delafossite CuYO₂ (R3̄m, #166)
functional: r²SCAN+rVV10
energy of formation: -2.61 eV per atom

orthorhombic ordered Mg₀.₅Cd₀.₅Sb₂ (F222, #22)
functional: HSE06
calculated band gap: 1.00 eV

orthorhombic MgLiGe (Pnma, #62), spin-restricted
functional: r2SCAN
energy of formation: -0.27 eV per atom

Ga₃Sc₂La₃O₁₂ garnet
functional: r2SCAN
net moment: 0.00 μB per atom

CaCd2Sb2 (P-3m1), temperature: 600, bands: hse06, carriers: holes, doping: 19
functional: AMSET without the carriers' screening of phonons (r²SCAN's bands fitted to HSE06's, with spin-orbit coupling)
mobility of holes at 600 K by AMSET: 70 cm²/(V s)
mobility of holes at 600 K by AMSET along the second-best axis: 71 cm²/(V s)
share of polar phonons in the pure crystal's scattering of holes at 600 K: 98 %
rate at which polar phonons scatter holes in the pure crystal at 600 K: 69.9 per ps
mobility with 10¹⁹ holes per cm³ at 600 K by AMSET: 61 cm²/(V s)
conductivity with 10¹⁹ holes per cm³ at 600 K by AMSET: 97 S/cm

hexagonal WBa₃C₃ (P6₃, #173)
functional: r2SCAN
remark: the magnetic order is undecided
net moment: 0.00 μB per atom

trigonal Be₁₅Pd₂Li (P3m1, #156)
functional: phonons alone in r²SCAN, at 300 K
mean free path of electrons at 300 K in r2SCAN, with any correction for spin-orbit coupling: 14.3 nm
phonon-limited resistivity at 300 K: 22.03 μΩ cm

hexagonal Tl₃Ba₅ (P6₃/mcm, #193)
functional: r2SCAN
largest atomic moment: 0.32 μB
magnetisation: 0.00 T
size of the spin polarisation at Fermi level: 0.00 %
lead of parallel spins over the best other order: -33 meV per magnetic atom